1. hexagonal Cs$_{2}$KAs (space group P6$_{3}$/mmc, no. 194): r²SCAN+rVV10 bulk modulus 14 GPa
2. Rb3V(O2)4 (space group I-42m): r²SCAN+U volume 15.9 Å³/atom
3. AlB12C2 (space group Cm): DFT (r2SCAN) density 2.61 g/cm³, energy above competing phases -11 meV/atom, cohesive energy 6.32 eV/atom
4. tetragonal MoPt$_{2}$Zn (space group P4/mmm, no. 123): DFT (r2SCAN) formation energy -0.47 eV/atom
5. trigonal BiMn$_{5}$Te$_{8}$ (space group P3m1, no. 156): r²SCAN+rVV10 density 6.58 g/cm³, energy above competing phases 35 meV/atom, cohesive energy 3.27 eV/atom
6. cubic TlGeBr$_{3}$: HSEsol computed least direct gap 0.55 eV, computed band gap with spin-orbit coupling 0.38 eV, density 5.45 g/cm³, energy above competing phases 45 meV/atom
7. GaHfS3 (space group P3m1): hybrid DFT (HSE06) computed band gap 1.42 eV
8. GaTeCl (space group Pnnm): r²SCAN+D4 density 4.44 g/cm³, energy above competing phases -55 meV/atom; vs experiment: GaTeCl (phase not stated): density = 4.17 g/cm³